Simulation summary

| Formula | Space group | Functional | Resistivity at 300 K of a square wire 8 nm wide in r2SCAN [μΩ cm] |
|---|---|---|---|
| Sn2CuLi2 | #141 | r²SCAN | 28.9 |
| CdZr2HfB4 | #187 | r²SCAN | 28.4 |
| ZnRhMgLi | #216 | r²SCAN | 22.0 |
| PtLiTe | #216 | r²SCAN | 34.0 |